- borosilicate glass with an atomic ratio B:Si = 4:15 (modeled as Si30B8O72), reaction B-O + H2O → B-OH + H-O of one molecule with one B-O bond, at one 1.36 Å bond picked for a low transition state, with the attacked B bonded to 3 O, and the leaving O to 1 B and 1 Si at an angle of 141° to the bond: transition-state theory on r²SCAN+rVV10 (remark: not checked against measurements; the glass is a bond-switching model; no tunnelling or back reaction) pre-exponential factor including the ZPE term at 25 °C (log10 of the value in s⁻¹) 14.7, common logarithm of the rate constant in s⁻¹ at T = 400 °C, given a molecule neighboring the bond 7.1, log₁₀ k_eff (effective rate per bond in s⁻¹, equilibrium with 1 bar gas, 400 °C) 2.6, pre-exponential factor including the ZPE term at 400 °C (log10 of the value in s⁻¹) 13.6, common logarithm of the rate constant in s⁻¹ at T = 900 °C, given a molecule neighboring the bond 9.6, log₁₀ k_eff (effective rate per bond in s⁻¹, equilibrium with 1 bar gas, 900 °C) 3.7
- anion-doped polar o-Hf0.5Zr0.5O2 with 3.12% of the anion sites occupied by N and 1.56% of the O sites vacant as charge compensation, stress-free, one quasi-random Hf16Zr16O61N2 cell: HSE06 (remark: not checked against measurements) calculated band gap (counting any defect levels) 4.72 eV
- amorphous InGaZnO4, Ga atom (neighbours O at 1.82, 1.90, 1.93 and 2.16 Å; H at 1.79 Å; nearest metal Zn at 2.99 Å; 1.79 Å from the defect) at an O vacancy holding one H (charge +1; as H on metal; the missing O was bonded to 1 In, 2 Ga and 1 Zn; nearest metals Ga at 1.9 Å, Zn at 2.1 Å, In at 2.3 Å, Ga at 2.5 Å and Ga at 2.9 Å): HSE06 ΔSCF on r²SCAN geometries (remark: not checked against measurements; a learned potential made the glass; without the cell's charged background, about 0.2 eV higher per unit of positive charge) ΔEB(Ga 2p) with respect to the pristine-film Ga average 0.23 eV
- an isolated pair of neutral V and Ru atoms, lowest electronic state found, relative to the separate atoms: scalar-relativistic r²SCAN (remark: not checked against measurements; r2SCAN's free V atom has a configuration that isn't the lowest in CCSD(T)) V(r = 0.9 Å) 166.5 eV, V(r = 1 Å) 96.06 eV, V(r = 1.1 Å) 54.87 eV, V(r = 1.2 Å) 30.13 eV, V(r = 1.3 Å) 14.89 eV, V(r = 1.4 Å) 5.816 eV
- wurtzite GaN [P63mc], Be on Ga's site, charge -1, atom: Ga with 4 N at 1.93 to 1.98 Å, 3.1 Å from the defect: r²SCAN ΔSCF (remark: such values missed their lab check, which had only other elements) Ga 2p core-level binding energy shift from the defect-free crystal -0.46 eV, initial-state term of ΔEB(Ga 2p) (defective minus perfect crystal) -0.46 eV, final-state term of the Ga 2p CLS (referenced to the defect-free bulk) 0.00 eV
- the gas-phase dissociative electron attachment e⁻ + SiMe3(iBu) → SiMe3⁻ + iBu: PBE0-D3(BJ)//ωB97X-D3(BJ) (remark: not checked against measurements) thermodynamic energy threshold E_thr at 0 K 2.89 eV
- In-Ga-Zn oxide (amorphous, 3:1:2 metal atomic ratio), O atom (of those within 4 Å) whose 1s level changes most at an O vacancy (charge 0): LAK on r²SCAN geometries (remark: such values missed their lab check; a learned potential made the glass; some sites may ionize in a larger cell; some sites include a lasting rearrangement of the glass) unsigned ¹⁷O QCC (C_Q), avg. of 18 sites 2.91 MHz, smallest magnitude of C_Q = e²qQ/h for ¹⁷O among 18 sites 0.29 MHz, 18-site maximum of the magnitude of C_Q = eQV_zz/h for O-17 5.73 MHz, ¹⁷O NQCC (C_Q) magnitude scatter (1σ, N = 18 sites) 1.27 MHz, average absolute ¹⁷O quadrupole coupling constant C_Q for the 3 sites where O is bonded to 3 In and 1 Zn 1.61 MHz, size of the quadrupole coupling C_Q of ¹⁷O (mean over the 3 sites where it's bonded to 1 In, 1 Ga and 2 Zn) 2.81 MHz
- aqueous [Y(C3H2O4)(H2O)5]⁺, capped trigonal prismatic, singlet, ligand bound by 2 carboxyl O; ligand, in any protonation state: malonate: ωB97M-V/SMD//B3LYP-D4 with no outer waters Wiberg index of the yttrium–carboxyl oxygen bond 0.46, minimum Y–water Wiberg bond order 0.30, Y–H₂O Wiberg bond order (highest value) 0.33